Calculated properties

According to r2SCAN, the (01-11) surface of barium magnesium phosphide BaMg2P2 in P-3m1 has an ionization potential of 3.76 eV.

According to SCAN, MgB26 in P-4n2 has a cell volume per atom of 7.4 Å^3/atom.

At the r2SCAN level, the Y2NF3 (1 1 1) surface in P4_2/mcm shows a specific surface energy of 0.73 J m⁻².

According to HSE06, La2MgSiO6 in R-3 has a calculated minimum direct band gap of 5.62 eV.

According to r2SCAN+rVV10, the yttrium manganese telluride Y2Mn2Te5 in C2/m has a cell volume per atom of 30.2 Å^3/atom.

At the r2SCAN level, intermetallic Mn2Co4Ga in P4mm shows a maximum local magnetic moment of 3.42 μ_B, a μ_0M_s of 1.70 T, an absolute spin polarisation at the Fermi level of 9 % and a min(E_non-FM) − E_FM of 10 meV per magnetic atom.

According to r2SCAN, the intermetallic FeNi (0 1 1) surface in Pmma has a specific surface energy of 2.32 J m⁻².

At the r2SCAN level, the Li5SbSe (10-10) surface in P6_3/mmc shows a specific surface energy of 0.34 J m⁻².

At the r2SCAN level, Sc2HfNbSi2 in P-4m2 (remark: the magnetic order is undecided) shows a magnetic moment per atom of 0.06 μB per atom.

According to r2SCAN, AgNbS3 in P31 has a heat of formation of -0.76 eV per atom.

According to r2SCAN, CrB-type NbB has a shear modulus G of 210 GPa and a Young's modulus (Y) of 502 GPa.

At the r2SCAN level, intermetallic CrIrGa in P-62m shows a shear modulus G of 86 GPa and a Young's modulus (Y) of 223 GPa.

According to r2SCAN, the lanthanum gold oxide La3AuO6 in P-1 (no spin) has a cell volume per atom of 17.1 Å^3/atom.

According to r2SCAN, chalcopyrite AgGaS2 in I-42d has a mass density of 4.66 g/cm³, a formation energy ΔE_cp relative to the most competing phases of -71 meV per atom and an energy of cohesion of 3.54 eV per atom. In the lab, AgGaS2 (I-42d) shows a density of 4.701 g/cm³ (tetragonal, single crystal).

According to r2SCAN+U, the titanium niobium oxide TiNb2O5 in P1 has a calculated minimum direct band gap of 0.54 eV.

According to r2SCAN, WMoCr2C4 in R-3m (no spin) has a cell volume per atom of 9.4 Å^3/atom.

According to r2SCAN, the lithium cobalt telluride LiCoTe in P4/nmm has a magnetic moment per atom of 0.00 μB per atom.

According to HSE06, the sodium barium beryllium iodide Na2BaBeI6 in Cmc2_1 has a calculated VBM–CBM gap of 4.42 eV.

At the HSE06 level, NaCaOsSiO6 in P2_1 shows a maximum local magnetic moment of 1.30 μ_B, a μ_0M_s of 0.00 T and a min(E_non-FM) − E_FM of -59 meV per magnetic atom.

At the r2SCAN level, the zinc scandium niobium nitride ZnScNb2N5 in Cm shows a cell volume per atom of 12.4 Å^3/atom.

According to r2SCAN, under hydrostatic pressure, intermetallic Co6RhPt in Fm-3m has a bulk modulus under hydrostatic pressure of 210 GPa.

At the r2SCAN level, intermetallic Ti2V5Al in P4/mmm shows a formation energy ΔE_cp relative to the most competing phases of 16 meV per atom, an energy of cohesion of 4.71 eV per atom and a DOS at the Fermi level of 0.29 per eV per atom.

At the r2SCAN+U level, the iron fluoride Fe2F5 in P-1 shows a shear modulus G of 23 GPa and a Young's modulus (Y) of 60 GPa.

According to r2SCAN, Ca2SiAs4S10 in P-1 (no spin) has a heat of formation of -0.76 eV per atom.

At the r2SCAN level, Sr2Mo2O5 in Cmcm shows a maximum local magnetic moment of 0.86 μ_B, a μ_0M_s of 0.00 T and an absolute spin polarisation at the Fermi level of 0.00 %.

According to r2SCAN+rVV10, GeSeS3 in C222_1 has a magnetic moment per atom of 0.00 μB per atom.

At the r2SCAN+rVV10 level, Co5SiP2 in Pbam shows a heat of formation of -0.26 eV per atom.

At the r2SCAN level, the (001) surface of Ru5PdGa6 in Immm shows a specific surface energy of 1.81 J m⁻².

At the r2SCAN+U level, MgPdV2O6 in C2/m shows a cell volume per atom of 11.8 Å^3/atom.

At the r2SCAN+U level, ZnPtCrO3 in P3m1 shows a cell volume per atom of 11.4 Å^3/atom.

According to r2SCAN, Ca2La3Ge5 in P21/c has a heat of formation of -0.86 eV per atom.

At the r2SCAN level, the technetium osmium antimonide TcOs2Sb6 in Pnnm (remark: the magnetic order is undecided) shows a magnetic moment per atom of 0.11 μB per atom.